Simulation summary

Mg$_2$Cu$_4$Si$_2$S$_2$SbTe$_5$ [P1], pair arrangement: intermediate by r2SCAN -> closest separation of the Sb atom pair 4.188 Å
Na$_8$SbSe$_7$ [Cm], pair arrangement: intermediate by r2SCAN -> closest separation of the Sb atom pair 3.094 Å
Ca$_3$Ti$_5$SbO$_{12}$ [P1], dopants on mutually distant sites by r2SCAN -> closest separation of the Sb atom pair 5.032 Å
Ge$_7$SbSSe$_6$Te [P1], dopants on mutually distant sites by r2SCAN+rVV10 -> closest separation of the Sb atom pair 5.236 Å
Y$_8$SbB$_{18}$ [C2/m], dopants close together by r2SCAN -> closest separation of the Sb atom pair 3.671 Å
Ba$_2$Pd$_4$SbS$_7$ [P1], pair arrangement: intermediate by r2SCAN -> closest separation of the Sb atom pair 2.906 Å
Cr$_{15}$Sb [Cm], pair arrangement: intermediate by r2SCAN -> closest separation of the Sb atom pair 4.072 Å